| Compound | Space group | Case | Theory | Remark | Result |
|---|---|---|---|---|---|
| Bi1 Th1 | Cmcm | - | r²SCAN | - | density 11.06 g/cm³; energy above competing phases 69 meV/atom; cohesive energy 4.79 eV/atom; states at Fermi level 0.42 per eV per atom |
| La1 Sr1 Tl2 | Fm-3m | - | anisotropic Eliashberg theory in PBEsol | - | superconducting temperature by anisotropic Eliashberg theory 2.4 K |
| AgBi2S3Br | P21/m | - | r2SCAN+rVV10 | - | static dielectric constant 43 |
| Al1 Li1 Sr1 | P-6m2 | - | GGA-PBE | - | formation energy 0.0 eV/atom |
| Mg2 Zn1 | I4/mmm | - | r²SCAN | - | share of sunlight that a flat surface absorbs 14 %; plasmonic quality −ε1/ε2 at 633 nm 2.10; reflectance at 633 nm 87 %; transmittance of daylight through a film 10 nm thick 17 %; contrast of the reflectance between polarisations at 633 nm 1 points; ratio of the second-greatest to the greatest of the three principal plasma energies 0.95 |
| Ge1 Li1 | P4/mmm | wavelength: 633, thickness: 10 | PBEsol, from the optical spectrum | - | plasma energy of the free electrons 9.56 eV |
| Be4 O7 W1 | F-43m | - | derived from HSE06 and from r2SCAN's bands fitted to HSE06's (with spin-orbit coupling) | - | calculated band gap with spin-orbit coupling 4.01 eV |
| Cu1 Li1 Se1 | P4/nmm | - | HSE | - | volume 16 Å³/atom |
| Al1 O2 Tl1 | Pnma | - | r²SCAN | - | density 7.14 g/cm³; energy above competing phases -10 meV/atom; cohesive energy 5.17 eV/atom |
| Sr2TiGeO6 | P4/mmm | - | HSE | - | calculated least direct gap 3.84 eV |
| As1 Bi1 | R3m | - | vdW-DF-cx | - | volume 27 Å³/atom |
| Ag1 Br6 In2 Sc1 | Fm-3m | - | r²SCAN | - | net magnetic moment 0.0 μB/atom |
| Li1 O9 Re1 V2 | P4/n | - | r²SCAN | - | formation energy -2.2 eV/atom |
| Ba1 O10 Sc2 Si3 | P21/m | - | HSE | - | calculated band gap 6.8 eV |
| Mo2 Nb1 Si6 | Fmmm | - | r2SCAN+rVV10 | - | share of sunlight that a flat surface absorbs 55 %; plasmonic quality −ε1/ε2 at 1550 nm 0.00; reflectance at 1550 nm 43 %; contrast of the reflectance between polarisations at 1550 nm 12 points |
| ZnScGaO4 | R3m | - | HSE | - | formation energy -2.5 eV/atom |
| Li5H3(OH)2 | I4/mmm | - | HSE | - | calculated least direct gap 4.51 eV |
| Cs2 S3 Ti1 | Cmcm | - | HSE | - | calculated band gap 2.2 eV |
| Nd1 O1 Sb1 Zn1 | P4/nmm | - | HSE | 4f levels left out | calculated least direct gap 0.76 eV |
| Ga3 Re1 | P42/mnm | - | r²SCAN | - | spin polarisation of the current, negative for the minority spin 0.0 %; lowest plasma frequency of any direction 1.92 eV; highest plasma frequency of any direction 1.94 eV; resistivity times mean free path 31.6 10⁻¹⁶ Ω m²; resistivity times mean free path, along the best axis 30.5 10⁻¹⁶ Ω m²; resistivity times mean free path, along the worst axis 32.1 10⁻¹⁶ Ω m² |
| B6 Ta2 W1 | P6/mmm | - | rev-vdW-DF2 | - | formation energy -0.5 eV/atom |
| Br1 O1 Tl3 | Pnma | - | r²SCAN | - | net magnetic moment 0.0 μB/atom |
| Cd1 Mg1 P2 Sr1 | P3m1 | - | r2SCAN+rVV10 | - | volume 23 Å³/atom |
| Heusler HoPd2Pb | - | - | r2SCAN, quasi-harmonic to first order | - | mean linear thermal expansion at 300 K by r2SCAN 21.8 10⁻⁶/K; mean Grüneisen parameter at 300 K by r2SCAN 3.37; thermal pressure coefficient at 300 K by r2SCAN 7.06 MPa/K |